BAs (F-43m, cubic), stretched along [111] with all other stress components relaxed to a constant 2 GPa hydrostatic tension, stress and strain in excess of their hydrostatic values by r2SCAN => ε_trans (⊥ load, ⊥ [1-10]) at ε_axial = +14.1% -0.5 %, ε_trans (⊥ load, ⊥ [1-10]) at ε_axial = +15% -0.5 %, ε_trans (⊥ load, ⊥ [1-10]) at ε_axial = +16.2% -0.6 %, ε_trans (⊥ load, ⊥ [1-10]) at ε_axial = +17.5% -0.6 %
third intermediate in the aqueous cleavage of the Si-O bond of SiF-O at a corner of the prism Si6O9, on the edge between its two triangles, whose other corners bear H (a cluster model of SiO2) by HF2⁻, 3 further explicit waters, etchant at 1 mol/L, associative path; at this point: adduct by B3LYP-D4/C-PCM => Si–O_LG distance (LG: leaving group) 2.054 angstrom
Sn-substituted BAs (F-43m, 1.56% Sn occupancy on the B site, 5.7×10²⁰ cm⁻³), periodic dopants in the neutral charge state, lattice vectors of the r2SCAN-relaxed undoped host, spin-orbit effects omitted by TASK on r2SCAN geometries (remark: not checked against measurements) => Fermi level relative to the conduction band minimum of the undoped host at the same electron concentration with a jellium background 0.205 eV
methylated silica glass (SiCOH) with equal numbers of methyl groups and Si atoms (simulation cell Si22C22O33H66), reaction Si-CH3 + CH3OH → Si-OCH3 + CH4 of one molecule with one Si-CH3 bond, product state for one representative 1.84 Å Si–C bond, attacked Si initially coordinated by 3 O and 1 C, leaving C by 3 H and 1 Si at 110°, 111° and 113° to that bond by r2SCAN+rVV10 (remark: the glass is a bond-switching model) => interatomic distance from the attacked Si center to the O of the reacting molecule 1.62 angstrom
cubic perovskite SrTiO3, K-on-Ti substitution by r2SCAN with HSE06 band edges (remark: the host's gap is unsure; the carriers probably lie mostly on the host's atoms) => (3−/1−) charge transition level above the VBM 1.34 eV, (3−/1−) charge transition level below the CBM 1.99 eV
a-InGaZnO (In:Ga:Zn = 1:3:2), O atom (of a hydroxyl; neighbours Ga at 1.83 Å (which has 4 O), Zn at 1.92 Å (4 O); H at 0.981 Å; 0.98 Å from the defect) at interstitial H (charge +1; as a hydroxyl; nearest metals Ga at 2.4 Å, Zn at 2.6 Å, Ga at 2.7 Å, Ga at 2.9 Å and Zn at 3.0 Å), convolved with a 1 eV broadening function, energies calibrated on the observed peak of ZnO by LAK with a full core hole on r2SCAN geometries (remark: such values missed their lab check; a learned potential made the glass) => O K-edge XANES onset energy at σ = 0.25 Mb 534.48 eV, centroid energy of the O K-edge absorption spectrum between 528 and 548 eV 539.75 eV, position of the 1st of 2 absorption peaks at the O K edge 537.4 eV, position of the 2nd of 2 oxygen K-edge absorption peaks 545.7 eV
amorphous HfO2 surface with an F coverage of 6.7 nm⁻², etch step *HfF4 + HCl(g) → *HfF4-Cl + H (on 1 O), where Cl is shared with Hf (HCl splitting its H-Cl bond), bonded neighbors of one Hf in the initial state: O (1.96, 2.03, 2.03 Å), F (2.16, 2.18, 2.25, 2.43 Å), lateral cell area 1.19 nm² by HSE06-D3(BJ)//r2SCAN+rVV10 (remark: not checked against measurements; a barrierless path may exist; a higher saddle may lie on the way; one patch of a glass that a learned potential made; one site of one small amorphous model; other bonds change too; the product isn't quite the equation's; the saddle covers only a later part of the step; the saddle covers only part of the step; the saddle may be that of another motion; the surface is metastable, as it has a lower form) => reverse activation barrier, E_a,rev 0.58 eV
gallium zinc oxide (amorphous, 5 Ga per 1 Zn), Ga atom (bonded to 4 O at 1.84 to 1.89 Å), no defects, quench #6 by LAK on r2SCAN geometries (remark: such values missed their lab check; a learned potential made the glass) => ⁷¹Ga C_Q 16.2 MHz
amorphous Si3N4 surface carrying 4.3 × 10¹⁴ NH2/cm² and 4.3 × 10¹⁴ NH/cm², band of the Hf-Cl stretch of Cl bonded to Hf (mixed with the Hf-N stretch of NH2 bonded to Hf and Si; one mode per cell) at the reacting site after the step N-H* + HfCl4 → N-HfCl3* + HCl, lateral cell size 1.2 nm² by rev-vdW-DF2 (remark: such values missed their lab check in r2SCAN+rVV10; one small patch, and a learned potential made the glass; the product may have lower forms; less sure, as it couples to atoms that were held) => ω_harm 363 cm⁻¹
c-BN, complex formed by a C-on-B substitution and a Mg-on-B substitution, charge -2, C1 symmetry, local vibrational mode: the only one by PBEsol at r2SCAN's lattice (remark: may lie within the host's longitudinal optical band) => harmonic vibrational wavenumber 1344 cm⁻¹
θ-Al2O3 (C2/m, monoclinic), complex formed by a F-on-O substitution and a Ga-on-Al substitution, charge 0, spin 1/2, on the Al site with 4 O at a mean 1.77 Å and the O site with 3 Al at a mean 1.83 Å, about Cs symmetry, nucleus: Ga with 3 O at 1.87 to 1.89 Å, part of the defect and with the most spin by r2SCAN on HSE06 geometries (remark: this charge is never the stable one) => C_Q(⁶⁹Ga) 15.0 MHz, Voronoi spin population of the atom 0.453 electrons
a-InGaZnO (In:Ga:Zn = 2:1:1), O atom (bonded to 3 In and 1 Ga; 2.57 Å from the defect) at an O vacancy holding two H (charge 0; as two H on metals; the missing O was bonded to 3 In; nearest metals In at 1.9 Å, In at 2.1 Å, In at 2.3 Å, In at 3.1 Å and Ga at 3.4 Å) by r2SCAN (remark: such values missed their lab check; a learned potential made the glass) => ¹⁷O C_Q 2.02 MHz, quadrupolar asymmetry parameter η_Q 0.34
reaction Zr(cyclo[C(CH2)CHCHCHCH])(MeCp)* → Zr(MeCp)* + cyclo[C(CH2)CHCHCHCH]* on Al-terminated D023-ZrAl3(110) by harmonic transition-state theory on r2SCAN+rVV10//rev-vdW-DF2 (remark: the same calculation in rev-vdW-DF2 missed its lab check on barriers; only an estimate, as no saddle converged) => lg(k_fwd/s⁻¹) at 200 °C 3.5, lg(k_fwd/s⁻¹) at 300 °C 5.3, lg(k_fwd/s⁻¹) at 400 °C 6.5, log10 of the reverse rate coefficient in s⁻¹ per surface site at 300 °C, for unit coverages of the reacting species -0.7
gaseous Zr(NMe2)3, name: tris(dimethylamido)zirconium by G0W0@ωB97X-D3(BJ)//ωB97X-D3(BJ) (remark: not checked against measurements) => ionisation energy of occupied level 1, counted from the highest, degenerate levels grouped 5.4 eV, ionisation energy of occupied level 2, counted from the highest, degenerate levels grouped 7.9 eV, ionisation energy of occupied level 3, counted from the highest, degenerate levels grouped 8.4 eV, ionisation energy of occupied level 4, counted from the highest, degenerate levels grouped 10.9 eV, ionisation energy of occupied level 5, counted from the highest, degenerate levels grouped 12.7 eV, ionisation energy of occupied level 6, counted from the highest, degenerate levels grouped 13.0 eV
indium gallium oxide (amorphous, 2 In per 1 Ga), O atom (bonded to 4 In; 3.11 Å from the defect) at interstitial H (charge -1; as H on metal; nearest metals In at 1.8 Å, Ga at 2.5 Å, Ga at 2.8 Å, Ga at 2.9 Å and Ga at 3.0 Å) by LAK on r2SCAN geometries (remark: such values missed their lab check; a learned potential made the glass; usually not the lowest form at this charge; includes a lasting rearrangement of the glass) => ¹⁷O C_Q 1.52 MHz
InGaZnO4 (P2/m, monoclinic), complex formed by a Si-on-Ga substitution and the Ga vacancy, cation-ordered structure, total magnetic moment 1 μB for q = -1 and 0 μB for q = -2, metastable configuration at q = -1 by DD-r2SCAN (remark: one charge is never the lowest (negative U)) => total mass-weighted distortion ΔQ (-1/-2) 3.60 amu^½ Å, max. atomic displacement, -1/-2 0.21 angstrom